DFT results

Crystal & System & Method & Remark & Result \\
\hline
uncovered (111) face of copper & surface Cu atom (bonded to 9 Cu, and to Al of the adsorbate; level with the adsorbate-free surface's top heavy atom; one of 2 alike) beside intact adsorbed AlMe2(OiPr), adsorbed at a surface density of 0.67 × 10¹⁴ per cm² & r2SCAN ΔSCF on r2SCAN+rVV10 geometries & its lab check passed, but had no case like this & Cu 2p3/2 core-level binding energy (CLBE, Fermi-level reference, aligned to one measured peak) 932.73 eV; Cu 2p3/2 core-level shift with respect to the substrate line -0.07 eV; Cu 2p3/2 BE shift from the substrate line (initial-state part only) -0.15 eV; Cu 2p3/2 core-level shift from the substrate line (final-state part only) 0.08 eV \\
bare Cu2O(111) & surface Cu atom (bonded to H and O; 1.0 Å below the adsorbate-free surface's top heavy atom; one of 2 alike) beside reacted SiH4 (split into SiH3 (on Cu and O) and H (on Cu)), coverage 0.81 per nm² & r2SCAN ΔSCF on r2SCAN+rVV10 geometries & its lab check passed, but had no case like this; another termination may be more stable; the surface is metastable, as it has a lower form; includes a rearrangement of the slab; its calibration, in a metal, may not carry over; other products may be lower; less sure for a transition metal in a compound & Cu 2p3/2 binding energy (referenced to the vacuum level of the adsorbate-free surface, calibrated to one measured line) 937.78 eV \\